Formula; Space group; System; Method; Remark; Result
NbW3S7Se; Cm; As substituting for S (site 4 of 7), 1 in 14; r²SCAN; doubtful: it includes the strain energy of another functional's geometry; substitution energy E_sub 2.19 eV
Pd2Co; I4/mmm; (001) surface, 11.1 Å slab; r²SCAN; -; workfunction 4.69 eV
BiSF; Pnma; Sn dopant on a Bi site, substituted fraction x = 1/8; rVV10; doubtful; "M_tot per cell 0.353 μ_B; maximum site-projected spin moment 0.058 μ_B"
In3Al5P8; R3m; Ti substituting for Al (site 4 of 5), 1 in 20; HSE06; doubtful: it includes the strain energy of another functional's geometry; substitution energy E_sub 0.84 eV
Pt24HfIn15; P-6m2; -; r2SCAN-L; -; density of states within about 0.4 eV of the Fermi energy 0.251 states/eV per atom
MoO2Cl2; Pmc21; -; HISS+SOC; -; calculated smallest valence-to-conduction band gap at the same k-point 3.669 eV
AlSc5N6; Cmmm; (010) surface, 6.6 Å slab; r²SCAN; -; E_vac − E_CBM 2.40 eV
Sn4S3Se4Te; Pm; neutral vacant Sn site (next to 4 S and 2 Se), calculated in a cell of 24 atoms; rVV10; -; density of states within about 0.4 eV of the Fermi energy 0.228 states/eV per atom
Ga8P3As3Sb2; Amm2; Er dopant on a Ga site (next to 4 P), substituted fraction x = 1/16; PBEsol; -; "a-axis lattice constant 4.041 Å; cell length b 8.124 Å; unit cell dimension c 23.04 Å; average distance from the impurity site to the 4 nearest atoms 2.674 Å; change in average atomic volume 2.831 %"
Al9WNbTi; Cm; neutral vacant Al site (next to 8 Al, 1 Nb and 3 Ti), calculated in a cell of 36 atoms; r²SCAN; -; "average outward displacement of the defect's nearest neighbors -0.042 Å; maximum atomic displacement in the host lattice 0.105 Å"
V2NbTa2N5; P3m1; W dopant on a vanadium site (site 1 of 2), substituted fraction x = 1/8; r²SCAN; -; density of states within about 0.4 eV of the Fermi energy 0.106 states/eV per atom
Sn2Ge3SiN8; R3m; neutral Sn-on-Ge antisite, 28-atom cell; HISS; -; "calculated widest gap in the density of states around EF 3.318 eV; calculated E_LUMO − E_HOMO 3.318 eV"